Simulation summary

Crystal, System, Functional, Remark, Result
hexagonal GaN, "defect pair of a boron atom occupying a gallium lattice site and a tin atom occupying a gallium lattice site (BGa–SnGa), charge +1, C1 symmetry, local vibrational mode: the 3rd highest of 7", PBEsol at r²SCAN's lattice, may lie within the host's longitudinal optical band, mode frequency (harmonic) 737 cm^-1
hafnon (HfSiO4), "defect pair of a nitrogen atom occupying an oxygen lattice site and a silicon-on-hafnium antisite (NO–SiHf), charge 0, spin 1/2, about Cs symmetry, nucleus: Si with 5 O at 1.80 to 2.00 Å, 1 N at 1.93 Å and 1 Si at 2.61 Å, part of the defect, 1.93 Å from the atom with the most spin", PBEsol on HSE06 geometries, -, net spin within the atom's Voronoi cell -0.011 electrons
"SrTiO3(001) (tetragonal phase, TiO2 termination, no adsorbates)", "etch step *OH + *OH → *O + H2O(g) (H2O forming from OH and a neighbouring OH; once the site has reacted with 2 HCl), 1.21 nm² cell", ωB97M-V//r²SCAN+rVV10, not checked against measurements; a better way to the gas may need less; the initial surface may have a lower form, "effective barrier including desorption, defined as the largest rise from any state to a later state 2.13 eV"
amorphous In2O3, "O atom (bonded to 4 In; 2.49 Å from the defect) at an O vacancy (charge +2; the missing O was bonded to 3 In; nearest metals In at 2.2 Å, In at 2.4 Å, In at 2.6 Å, In at 3.0 Å and In at 3.4 Å)", LAK on r²SCAN geometries, such values missed their lab check; a learned potential made the glass, ¹⁷O quadrupolar coupling constant C_Q 2.11 MHz
"Si dangling-bond defect (nearest neighbors: two O, one Si) near the Si0.75Ge0.25(110)/SiO2 interface with the Si0.75Ge0.25 epitaxially strained to Si", "1.4 Å into the amorphous SiO2 from interface 1, total charge 0, reaction: Si-H + HCl → Si-Cl + H2", HISS, one path at one site in one model; not checked against measurements, "Ea,fwd 1.47 eV"
adsorbed Si3H8 on the Si-terminated tetragonal-phase WSi2(112) slab with a preadsorbed N(CH3)2 coverage of 4.0 nm⁻², 1.24 nm² cell, optB88-vdW//rev-vdW-DF2, the same calculation in rev-vdW-DF2 missed its lab check on clean surfaces, E_ads (negative if bound) -0.60 eV; adsorption energy relative to that on the clean surface (positive = destabilized) 0.04 eV
gaseous AsMe2(NEtMe), name: (ethylmethylamino)dimethylarsine, binary-encounter-Bethe (BEB) theory on G0W0 levels//ωB97X-D3(BJ), not checked against measurements, electron-impact total ionization cross section (TICS) at 70 eV 22.4 Å²; electron-impact total ionization cross section (TICS) at 100 eV 21.5 Å²; electron-impact total ionization cross section (TICS) at 200 eV 16.7 Å²; electron-impact total ionization cross section (TICS) at 500 eV 9.61 Å²; electron-impact total ionization cross section (TICS) at 1000 eV 5.78 Å²
the gas-phase ligand exchange Rh(hfac)(CO)2 + SiH(CH3)3 → RhH(CO)2 + Si(CH3)3(OC(CF3)(CHC(CF3)(O))), hfac: hexafluoroacetylacetonate, ωB97M-V//ωB97X-D3(BJ), not checked against measurements, heat of reaction ΔH at 298 K 78.1 kJ mol⁻¹; Gibbs free energy change for the reaction at 100 °C and 1 bar 62.1 kJ mol⁻¹; Gibbs free energy change for the reaction at 200 °C and 1 bar 58.1 kJ mol⁻¹; Gibbs free energy change for the reaction at 300 °C and 1 bar 54.0 kJ mol⁻¹; Gibbs free energy change for the reaction at 400 °C and 1 bar 50.0 kJ mol⁻¹
a-InZnO (In:Zn = 1:2), "O atom (bonded to 4 Zn at 1.94 to 2.08 Å), defect-free, quenched sample 4", r²SCAN with semicore states, such values missed their lab check; a learned potential made the glass, ¹⁷O quadrupolar coupling constant C_Q 2.34 MHz
MoS2, "struck Mo lattice atom, 2H polytype, bonded to 6 S, 150-atom cell at 0 K, at r2SCAN+rVV10's lattice, kicked along [-1 0.5 0.5 0.29], 24° from pointing at a bonded neighbour, on a line that passes 1.0 Å from the S atom 2.2 Å ahead, one trajectory after a recoil of 20.6 eV", r²SCAN molecular dynamics, -, instantaneous KE of the primary recoil (t = 6.56 fs) 18.24 eV; instantaneous KE of the primary recoil (t = 10.36 fs) 14.89 eV; instantaneous KE of the primary recoil (t = 14.64 fs) 10.52 eV; instantaneous KE of the primary recoil (t = 21.34 fs) 6.21 eV; instantaneous KE of the primary recoil (t = 30.1 fs) 4.52 eV; instantaneous KE of the primary recoil (t = 46.75 fs) 3.14 eV
amorphous oxide with a metal composition of In:Ga:Zn = 3:1:2, "Zn atom (bonded to 4 O; 3.68 Å from the defect) at interstitial H (charge +1; as a hydroxyl; nearest metals Zn at 2.4 Å, In at 2.5 Å, Zn at 2.7 Å, In at 2.8 Å and Ga at 2.8 Å)", HSE06 on r²SCAN geometries, such values missed their lab check; a learned potential made the glass, ⁶⁷Zn NMR quadrupolar coupling parameter C_Q -15.8 MHz
vapor-phase conversion of SiH3N(CH3)2 and NH2 into SiH3N(CH2)(CH3) and NH3 by an abstraction mechanism, -, CCSD(T)//ωB97X-D3(BJ), the same calculation in ωB97M-V missed its lab check on activation energies, activation enthalpy at 298 K relative to the separated reactants on the doublet surface 20.4 kJ mol⁻¹